Calculations on ScAl4As3Se3 [Pmm2] with r2SCAN meta-GGA yield a volumetric mass density of 3.658 g/cm3, an average nearest-neighbor distance of 2.420 Å, a unit-cell edge length a of 3.975 Å, a unit-cell parameter b of 12.11 Å, a lattice parameter c of 5.794 Å and an average distance from Al to its 4 nearest neighbors of 2.438 Å.

With r²SCAN+SOC, we obtain for lanthanum-site barium (BaLa) in LaRhP [I41md] (1 in 10) an average DOS within approximately ±0.4 eV of the Fermi level of 0.555 states/eV per atom.

Calculations on Sc3RuAl3Sn2 [P-62m] with PBEsol+DMFT yield a maximum long-time d-shell magnetic moment in the paramagnetic phase of 0.032 μ_B, a max. instantaneous d moment of 1.420 μ_B and an effective mass enhancement of 1.013.

With GW (G0W0@PBE), we obtain for TlGaSe2 [I4/mcm] a calculated minimum direct band gap of 1.068 eV.

Calculations on the Ta2Si(100) surface [I4/mcm] (9.2 Å film) with HSE06 hybrid DFT yield an average DOS within approximately ±0.2 eV of the Fermi level of 0.592 states/eV per atom.

With DFT (PBEsol), we obtain for Ca substituting for Sr in BaSrPtZn [R3m] (1 in 7) a ΔE_sub of 0.02 eV.

Calculations on germanium-site rhenium (ReGe) in Ge2As2Te5 [P-3m1] (12.5% Re) with DFT-LDA (remark: doubtful: the moment doesn't fit the electron count, so bands are partly filled on this k-mesh) yield a total spin magnetic moment of the cell of 1.205 μ_B and a largest on-site spin moment of 0.524 μ_B.

Calculations on NaScBi2O6 [R3] with DFT (PBEsol) yield an E_f of -1.80 eV/atom.